Calculated properties

compound  symmetry  functional  result
orthorhombic NiRh4  Immm, No. 71  DFT (r2SCAN)  Im ε_inter at ħω = 0.5 eV 208; Im ε_inter at ħω = 0.75 eV 139; Im ε_inter at ħω = 1 eV 88; Im ε_inter at ħω = 1.25 eV 62; Im ε_inter at ħω = 1.5 eV 50; Im ε_inter at ħω = 2 eV 30
La2CoPd3Ge4  P4mm  DFT (r2SCAN)  Im ε_inter at ħω = 3 eV 9.7; Im ε_inter at ħω = 5 eV 7.8
orthorhombic MgZr5Ni6  Immm, No. 71  DFT (r2SCAN)  Im ε_inter at ħω = 0.5 eV 102; Im ε_inter at ħω = 0.75 eV 57; Im ε_inter at ħω = 1 eV 33; Im ε_inter at ħω = 1.25 eV 22; Im ε_inter at ħω = 1.5 eV 16; Im ε_inter at ħω = 2 eV 14
orthorhombic SrPd5Sn2  Immm, No. 71  DFT (r2SCAN)  Im ε_inter at ħω = 3 eV 7.5; Im ε_inter at ħω = 5 eV 4.7
SrLaCuGe3  Fmmm  DFT (r2SCAN)  Im ε_inter at ħω = 0.5 eV 9.0; Im ε_inter at ħω = 0.75 eV 17; Im ε_inter at ħω = 1 eV 16; Im ε_inter at ħω = 1.25 eV 19; Im ε_inter at ħω = 1.5 eV 18; Im ε_inter at ħω = 2 eV 16
AsTe3  R-3m  r²SCAN+rVV10  Im ε_inter at ħω = 0.5 eV 108; Im ε_inter at ħω = 0.75 eV 52; Im ε_inter at ħω = 1 eV 21; Im ε_inter at ħω = 1.25 eV 10; Im ε_inter at ħω = 1.5 eV 5.8; Im ε_inter at ħω = 2 eV 2.8
tetragonal Ba2Pd4InSn3  P-4m2, No. 115  DFT (r2SCAN)  Im ε_inter at ħω = 3 eV 5.4; Im ε_inter at ħω = 5 eV 5.9
tetragonal ZrRh4Zn2Ge  P4/mmm, No. 123  DFT (r2SCAN)  Im ε_inter at ħω = 3 eV 17; Im ε_inter at ħω = 5 eV 11
tetragonal Sr2Pt3AuSn4  P-4m2, No. 115  DFT (r2SCAN)  Im ε_inter at ħω = 3 eV 5.2; Im ε_inter at ħω = 5 eV 7.0
tetragonal Ru2CrAl  P4/mmm, No. 123  DFT (r2SCAN)  Im ε_inter at ħω = 0.5 eV 52; Im ε_inter at ħω = 0.75 eV 31; Im ε_inter at ħω = 1 eV 24; Im ε_inter at ħω = 1.25 eV 27; Im ε_inter at ħω = 1.5 eV 29; Im ε_inter at ħω = 2 eV 44
trigonal LaMg5P4  P-3m1, No. 164  DFT (r2SCAN)  Im ε_inter at ħω = 3 eV 4.4; Im ε_inter at ħω = 5 eV 15
orthorhombic La4RhPd3  Pmm2, No. 25  DFT (r2SCAN)  Im ε_inter at ħω = 0.5 eV 35; Im ε_inter at ħω = 0.75 eV 21; Im ε_inter at ħω = 1 eV 18; Im ε_inter at ħω = 1.25 eV 17; Im ε_inter at ħω = 1.5 eV 19; Im ε_inter at ħω = 2 eV 18
LaCu11Ga  C2/m  DFT (r2SCAN)  Im ε_inter at ħω = 0.5 eV 112; Im ε_inter at ħω = 0.75 eV 86; Im ε_inter at ħω = 1 eV 52; Im ε_inter at ħω = 1.25 eV 39; Im ε_inter at ħω = 1.5 eV 26; Im ε_inter at ħω = 2 eV 14
orthorhombic SrIrAl  Pbcm, No. 57  DFT (r2SCAN)  Im ε_inter at ħω = 3 eV 9.3; Im ε_inter at ħω = 5 eV 4.8
monoclinic La6C2O3N  C2/m, No. 12  DFT (r2SCAN)  Im ε_inter at ħω = 0.5 eV 1.5; Im ε_inter at ħω = 0.75 eV 0.66; Im ε_inter at ħω = 1 eV 3.1; Im ε_inter at ħω = 1.25 eV 4.5; Im ε_inter at ħω = 1.5 eV 4.8; Im ε_inter at ħω = 2 eV 3.9
NiCu3  R-3m  DFT (r2SCAN)  Im ε_inter at ħω = 3 eV 8.7; Im ε_inter at ħω = 5 eV 5.4
hexagonal NiPdAs  P-62m, No. 189  DFT (r2SCAN)  Im ε_inter at ħω = 0.5 eV 53; Im ε_inter at ħω = 0.75 eV 26; Im ε_inter at ħω = 1 eV 24; Im ε_inter at ħω = 1.25 eV 23; Im ε_inter at ħω = 1.5 eV 21; Im ε_inter at ħω = 2 eV 19
rhombohedral Ta4C2N  R-3m, No. 166  DFT (r2SCAN)  Im ε_inter at ħω = 3 eV 15; Im ε_inter at ħω = 5 eV 9.0
BaIrPdGe2  I-4m2  DFT (r2SCAN)  Im ε_inter at ħω = 3 eV 8.7; Im ε_inter at ħω = 5 eV 6.6
hexagonal MgAg6Al  P-6m2, No. 187  DFT (r2SCAN)  Im ε_inter at ħω = 0.5 eV 91; Im ε_inter at ħω = 0.75 eV 39; Im ε_inter at ħω = 1 eV 42; Im ε_inter at ħω = 1.25 eV 26; Im ε_inter at ħω = 1.5 eV 13; Im ε_inter at ħω = 2 eV 6.1
orthorhombic Ba2MoN3  Cmce, No. 64  DFT (r2SCAN)  Im ε_inter at ħω = 3 eV 4.7; Im ε_inter at ħω = 5 eV 5.3
tetragonal Mg2ZnAl2  P4/mbm, No. 127  DFT (r2SCAN)  Im ε_inter at ħω = 0.5 eV 31; Im ε_inter at ħω = 0.75 eV 28; Im ε_inter at ħω = 1 eV 45; Im ε_inter at ħω = 1.25 eV 71; Im ε_inter at ħω = 1.5 eV 58; Im ε_inter at ħω = 2 eV 34
Mg2NiIn2  I41/amd  DFT (r2SCAN)  Im ε_inter at ħω = 0.5 eV 80; Im ε_inter at ħω = 0.75 eV 38; Im ε_inter at ħω = 1 eV 27; Im ε_inter at ħω = 1.25 eV 26; Im ε_inter at ħω = 1.5 eV 18; Im ε_inter at ħω = 2 eV 19
hexagonal HfBe2  P6/mmm, No. 191  DFT (r2SCAN)  Im ε_inter at ħω = 0.5 eV 13; Im ε_inter at ħω = 0.75 eV 12; Im ε_inter at ħω = 1 eV 21; Im ε_inter at ħω = 1.25 eV 32; Im ε_inter at ħω = 1.5 eV 24; Im ε_inter at ħω = 2 eV 12